Simulation summary

Calculations on an O atom (bonded to 3 In; to 4 In without the defect; 2.45 Å from the defect) at interstitial H (charge +1; as a hydroxyl; nearest metals In at 2.6 Å, In at 2.6 Å, In at 2.6 Å, Ga at 2.7 Å and In at 2.8 Å) in amorphous indium gallium zinc oxide with an atomic ratio of In:Ga:Zn = 3:1:1 with r²SCAN (remark: not checked against measurements; a learned potential made the glass; includes a lasting rearrangement of the glass; without the cell's charged background, about 0.2 eV higher per unit of positive charge; with the core hole its sign may differ) yield an O 1s binding energy shift without final-state effects, relative to the O average in the defect-free film of 0.03 eV and an initial-state O 1s core-level shift (CLS) from the same atom's binding energy in the pristine structure of -0.38 eV. Calculations on an O atom (bonded to 2 In, 1 Ga and 1 Zn; 3.04 Å from the defect) at an O vacancy holding one H (charge -1; as H on metal; the missing O was bonded to 2 In, 1 Ga and 1 Zn; nearest metals In at 1.7 Å, Zn at 2.2 Å, Ga at 2.3 Å, In at 3.1 Å and Ga at 3.4 Å) in amorphous indium gallium zinc oxide with an atomic ratio of In:Ga:Zn = 2:3:1 with r²SCAN (remark: not checked against measurements; a learned potential made the glass; it may ionize in a larger cell; metals trap two of the electrons, and in HSE06 such forms are almost never as stable as charge +1; without the cell's charged background, about 0.2 eV higher per unit of positive charge; with the core hole its sign may differ) yield an O 1s binding energy shift without final-state effects, relative to the O average in the defect-free film of -0.04 eV and an initial-state O 1s core-level shift (CLS) from the same atom's binding energy in the pristine structure of 0.10 eV. Calculations on an O atom (of a hydroxyl; neighbours Ga at 1.95 Å (which has 4 O), Ga at 2.24 Å (5 O), In at 2.24 Å (6 O); H at 0.995 Å; 0.99 Å from the defect) at interstitial H (charge +1; as a hydroxyl; nearest metals Ga at 2.4 Å, Ga at 2.5 Å, Ga at 2.6 Å, In at 2.8 Å and Ga at 2.8 Å) in amorphous InGaO_x (In/Ga = 1/5) with r²SCAN (remark: not checked against measurements; a learned potential made the glass; without the cell's charged background, about 0.2 eV higher per unit of positive charge; with the core hole its sign may differ) yield an O 1s binding energy shift without final-state effects, relative to the O average in the defect-free film of 0.87 eV and an initial-state O 1s core-level shift (CLS) from the same atom's binding energy in the pristine structure of 1.53 eV. Calculations on an O atom (bonded to 1 Ga and 3 Zn; to 1 Ga and 2 Zn without the defect; 3.78 Å from the defect) at an O vacancy (charge 0; the missing O was bonded to 4 Zn; nearest metals Zn at 1.7 Å, Zn at 1.8 Å, Zn at 2.0 Å, Zn at 3.1 Å and Zn at 3.3 Å) in amorphous GaZnO_x (Ga/Zn = 1/2) with r²SCAN (remark: not checked against measurements; a learned potential made the glass; with the core hole its sign may differ) yield an O 1s binding energy shift without final-state effects, relative to the O average in the defect-free film of 0.20 eV and an initial-state O 1s core-level shift (CLS) from the same atom's binding energy in the pristine structure of 0.42 eV. With r²SCAN, we obtain for an O atom (bonded to 2 Ga and 1 Zn; 3.21 Å from the defect) at an O vacancy holding one H (charge -1; as H on metal; the missing O was bonded to 1 In, 1 Ga and 1 Zn; nearest metals Ga at 1.5 Å, Zn at 1.9 Å, In at 2.0 Å, Zn at 3.4 Å and Zn at 3.7 Å) in amorphous In-Ga-Zn oxide (In:Ga:Zn = 2:1:2) (remark: not checked against measurements; a learned potential made the glass; it may ionize in a larger cell; metals trap two of the electrons, and in HSE06 such forms are almost never as stable as charge +1; without the cell's charged background, about 0.2 eV higher per unit of positive charge; with the core hole its sign may differ) an O 1s binding energy shift without final-state effects, relative to the O average in the defect-free film of -0.08 eV and an initial-state O 1s core-level shift (CLS) from the same atom's binding energy in the pristine structure of 0.23 eV. With r²SCAN, we obtain for an O vacancy holding one H (charge -1; with two electrons trapped on metals) in amorphous In-Ga-Zn oxide (In:Ga:Zn = 1:3:6) (remark: not checked against measurements; a learned potential made the glass; without the cell's charged background, about 0.2 eV higher per unit of positive charge; with the core hole its sign may differ; some sites may ionize in a larger cell; some sites aren't minima in HSE06; some sites include a lasting rearrangement of the glass; most sites are probably less stable than at charge +1) an average over 31 defect sites of the mean initial-state O 1s core-level binding-energy shift of O atoms within 4 Å of the defect, relative to the same atoms without the defect of -0.09 eV, an initial-state O 1s BE shift (avg. over O within 4 Å of the defect vs. same atoms without it, min. of 31 sites) of -0.22 eV and a highest of 31 per-site averages of the initial-state O 1s XPS binding energy shift for oxygen within 4 Å of the defect, with respect to the same atoms in its absence of 0.18 eV. Calculations on an O atom (bonded to 3 In and 1 Zn; 3.04 Å from the defect) at an O vacancy holding one H (charge +1; as H on metal; the missing O was bonded to 1 In and 3 Zn; nearest metals Zn at 2.0 Å, In at 2.2 Å, Zn at 2.3 Å, In at 3.0 Å and Zn at 3.1 Å) in amorphous InZnO_x (In/Zn = 1/1) with r²SCAN (remark: not checked against measurements; a learned potential made the glass; includes a lasting rearrangement of the glass; without the cell's charged background, about 0.2 eV higher per unit of positive charge; with the core hole its sign may differ) yield an O 1s binding energy shift without final-state effects, relative to the O average in the defect-free film of 0.51 eV and an initial-state O 1s core-level shift (CLS) from the same atom's binding energy in the pristine structure of 0.27 eV. With r²SCAN, we obtain for an O atom (bonded to 1 In, 1 Ga and 1 Zn; 2.73 Å from the defect) at an O vacancy holding one H (charge -1; as H on metal; the missing O was bonded to 1 In, 1 Ga and 2 Zn; nearest metals Zn at 1.3 Å, Ga at 1.9 Å, Zn at 1.9 Å, In at 2.6 Å and Ga at 3.2 Å) in a-InGaZnO4 (cooling rate 3 K/ps) (remark: not checked against measurements; a learned potential made the glass; it may ionize in a larger cell; metals trap two of the electrons, and in HSE06 such forms are almost never as stable as charge +1; without the cell's charged background, about 0.2 eV higher per unit of positive charge; with the core hole its sign may differ) an O 1s binding energy shift without final-state effects, relative to the O average in the defect-free film of -0.50 eV and an initial-state O 1s core-level shift (CLS) from the same atom's binding energy in the pristine structure of -0.22 eV. With r²SCAN, we obtain for an O atom (bonded to 1 In and 4 Zn; 3.37 Å from the defect) at an O vacancy (charge +2; the missing O was bonded to 4 Zn; nearest metals Zn at 1.9 Å, Zn at 2.1 Å, Zn at 2.4 Å, Zn at 2.9 Å and Zn at 2.9 Å) in amorphous InZnO_x (In/Zn = 1/3) (remark: not checked against measurements; a learned potential made the glass; without the cell's charged background, about 0.2 eV higher per unit of positive charge; with the core hole its sign may differ) an O 1s binding energy shift without final-state effects, relative to the O average in the defect-free film of 0.02 eV and an initial-state O 1s core-level shift (CLS) from the same atom's binding energy in the pristine structure of -0.06 eV. Calculations on an O atom (bonded to 2 Ga and 1 Zn; 3.74 Å from the defect) at interstitial H (charge -1; as a hydroxyl; nearest metals Zn at 2.4 Å, Zn at 2.4 Å, Zn at 2.6 Å, Zn at 2.7 Å and Zn at 3.2 Å) in amorphous GaZnO_x (Ga/Zn = 1/1) with r²SCAN (remark: not checked against measurements; a learned potential made the glass; metals trap two of the electrons; includes a lasting rearrangement of the glass; without the cell's charged background, about 0.2 eV higher per unit of positive charge; with the core hole its sign may differ) yield an O 1s binding energy shift without final-state effects, relative to the O average in the defect-free film of -0.58 eV and an initial-state O 1s core-level shift (CLS) from the same atom's binding energy in the pristine structure of -0.21 eV. Calculations on an O atom (bonded to 3 Ga; 2.61 Å from the defect) at an O vacancy holding one H (charge -1; as H on metal; the missing O was bonded to 3 Ga; nearest metals Ga at 1.9 Å, Ga at 2.0 Å, Ga at 2.2 Å, Ga at 3.0 Å and Ga at 3.2 Å) in amorphous Ga2O3 with r²SCAN (remark: not checked against measurements; a learned potential made the glass; metals trap two of the electrons; without the cell's charged background, about 0.2 eV higher per unit of positive charge; with the core hole its sign may differ) yield an O 1s binding energy shift without final-state effects, relative to the O average in the defect-free film of 0.00 eV and an initial-state O 1s core-level shift (CLS) from the same atom's binding energy in the pristine structure of 0.30 eV. With r²SCAN, we obtain for an O atom (bonded to 2 In and 2 Zn; 2.83 Å from the defect) (the higher in shift of 2 such) at an O vacancy holding one H (charge -1; as H on metal; the missing O was bonded to 1 In and 3 Zn; nearest metals Zn at 1.9 Å, Zn at 2.1 Å, In at 2.3 Å, Zn at 2.4 Å and Zn at 2.8 Å) in amorphous InZnO_x (In/Zn = 1/2) (remark: not checked against measurements; a learned potential made the glass; it may ionize in a larger cell; metals trap two of the electrons, and in HSE06 such forms are almost never as stable as charge +1; without the cell's charged background, about 0.2 eV higher per unit of positive charge; with the core hole its sign may differ) an O 1s binding energy shift without final-state effects, relative to the O average in the defect-free film of 0.77 eV and an initial-state O 1s core-level shift (CLS) from the same atom's binding energy in the pristine structure of 0.15 eV.